DFT results

r2SCAN-D4//ωB97X-D3(BJ) run on gaseous Si(vinyl)Cl2, name: dichloro(vinyl)silicon (remark: not checked against measurements) finished: vertical IE = 8.28 eV, IP_ad = 7.20 eV, vertical electron affinity = 1.29 eV, adiabatic electron affinity (AEA) = 2.07 eV, vertical photodetachment energy of the anion = 2.89 eV
r2SCAN+SOC run on Al2Si2Y (No. 164), structure optimized with r2SCAN finished: average Fermi velocity = 8.03 ×10⁵ m/s
B2GP-PLYP-D3(BJ)//ωB97X-D3(BJ) run on dissociative (e,2e) reaction of gas-phase SbOF2 leading to neutral SbOF and the F⁺ ion (remark: not checked against measurements) finished: minimum energy thermochemically required for the reaction at 0 K = 20.17 eV
RPBE//rev-vdW-DF2 run on CH4* → CH3* + H* on Rh(211) finished: transition-state energy referenced to the vapour-phase reactant = 0.70 eV
RPBE on rescaled rev-vdW-DF2 geometries run on substitutional Ru at the Ta site 1.2 Å below the Si-terminated TaSi2(10-12) surface (remark: the same calculation in rev-vdW-DF2 missed its lab check on pure metals) finished: substitution energy of Ru for Ta relative to bulk Ru and bulk Ta = 0.02 eV, seg. energy (ref. like site at depth 4.2 Å, negative favors this site) = -0.62 eV
ωB97M-V//ωB97X-D3(BJ) run on the reactant complex of the gas-phase abstraction Rh(C2H4)2(acac) + H → Rh(CH3C(O)CHC(CH2)O)(C2H4)2 + H2, doublet; acac: acetylacetonate (remark: not checked against measurements) finished: ΔH(298 K) relative to separated reactants = -107.8 kJ/mol
transition-state theory on rev-vdW-DF2//r2SCAN+rVV10 run on amorphous Al2O3 with 7.2 OH per nm², reaction MoF6 → MoF5* + F* at a full inhibitor layer of ethanol (bound by EtOH + OH* → C2H5O* + H2O; 5.4 per nm²), 1.11 nm² cell, gas at 10 Pa (remark: not checked against measurements; one patch of a glass that a learned potential made; the slab has a lower form; with estimated vibrations) finished: lg(k/s⁻¹) for the reaction starting from the adsorbed state, 400 °C = 6.0
DFT (PBEsol) run on β-Si3N4(0001) functionalized with NH2 at 6.0/nm² and NH at 6.0/nm², band of the scissor of NH2 bonded to Mo (one mode per cell) at the reacting site after the step N-MoF5* + NH3 → N-MoF4(NH2)* + HF (earlier: MoF6 binds at N-H and loses F as HF; one surface proton had also moved), simulation cell of 1.5 nm² (remark: such values missed their lab check in r2SCAN+rVV10; the product may have lower forms) finished: harmonic vibrational wavenumber ν̃ = 1453 1/cm
r2SCAN+rVV10 run on single Cs atom on free-standing graphene with a C monovacancy whose 3 edge atoms are substituted by N (remark: this method missed its lab check) finished: depth of the deepest binding site below the free-atom energy (positive if bound) = 3.58 eV, energy at the penetration transition state, referenced to the free atom = 7.93 eV, ΔE at the most stable site vs. bulk Cs = -2.81 eV, energy at the through-sheet saddle point with respect to bulk cesium = 8.71 eV, energy at the most stable site relative to an adatom on the pristine sheet = -1.84 eV, energy relative to an adatom on the pristine sheet at the transition state for passing through = 9.67 eV
a collision-limit estimate on PBE0-D3(BJ) run on gas-phase reaction InH2(OMe) → InH2 + OMe (remark: not checked against measurements) finished: log10 of the upper-bound first-order rate constant (s⁻¹) in the high-pressure limit at 200 °C = -16.0, log10 of the upper-bound first-order rate constant (s⁻¹) in the high-pressure limit at 300 °C = -10.1, log10 of the upper-bound first-order rate constant (s⁻¹) in the high-pressure limit at 400 °C = -6.0
rev-vdW-DF2 run on AlHF2_ads on iridium (111) (remark: a bond is so stretched that an adsorbate may be little more than its pieces) finished: smallest bond length between Al of the adsorbate and Ir of the surface = 2.50 angstrom, smallest bond length between H of the adsorbate and Ir of the surface = 1.62 angstrom, d_max(Al-F) within the adsorbate = 1.72 angstrom
PBEsol ΔSCF on r2SCAN+rVV10 geometries run on amorphous SiO2 with 4.1 OH groups/nm², N atom (in C12H33HfN4; bonded to H, 2 C and Hf; donating an H bond to O) of reacted Hf(NEtMe)4 (turned into C12H33HfN4 (with H from the slab, on O)), areal coverage of 0.69 per square nanometer (remark: not checked against measurements; one small patch, and a learned potential made the glass; the surface is metastable, as it has a lower form; other products may be lower) finished: XPS chemical shift of N 1s referenced to N bonded to 2 C and one Hf in TEMAHf vapor = 1.77 eV
LAK on r2SCAN geometries run on amorphous gallium zinc oxide with an atomic Ga:Zn ratio of 2:1, O atom (bonded to 1 Ga and 3 Zn; 3.75 Å from the defect) at interstitial H (charge -1; as H on metal; nearest metals Zn at 1.7 Å, Zn at 1.8 Å, Zn at 1.9 Å, Ga at 3.1 Å and Ga at 3.5 Å) (remark: such values missed their lab check; a learned potential made the glass; usually not the lowest form at this charge; includes a lasting rearrangement of the glass) finished: ¹⁷O QCC (C_Q) = 3.08 MHz
transition-state theory on rev-vdW-DF2//r2SCAN+rVV10 run on clean Ru(0001) surface, dicarbonyl(cyclopentadienyl)cobalt adsorbed, lateral cell area 1.01 nm², under 10 Pa of gas (remark: this method missed its lab check on desorption) finished: base-10 logarithm of the equilibrium fractional coverage of the intact adsorbate at 250 °C, without reactions = 0.0
DFT (PBEsol) run on zinc-blende ZnS(110) with 1 ML of H2S (one per surface Zn), one-third dissociated into SH and H, band of the S-H stretch of SH2 bonded to Zn (the 3rd highest in wavenumber of 6 such; one mode per cell), simulation cell of 1.2 nm² (remark: not checked against measurements) finished: integrated IR absorption intensity per cell, polarised along the surface normal = 35 km/mol
HSE06 on r2SCAN geometries run on amorphous indium gallium zinc oxide with an atomic ratio of In:Ga:Zn = 2:1:2, In atom (with a share of the trapped electrons; neighbours O at 2.10, 2.12, 2.12 and 2.64 Å; nearest metal In at 2.88 Å; 3.46 Å from the defect) at an O vacancy holding one H (charge -1; as H on metal; the missing O was bonded to 2 In, 1 Ga and 1 Zn; nearest metals Zn at 1.9 Å, In at 2.0 Å, In at 2.5 Å, Ga at 2.6 Å and Zn at 3.2 Å) (remark: such values missed their lab check, which had only other elements; a learned potential made the glass; metals trap two of the electrons, and in HSE06 such forms are almost never as stable as charge +1) finished: ¹¹⁵In NMR quadrupolar coupling parameter C_Q = 192 MHz, quadrupolar asymmetry = 0.74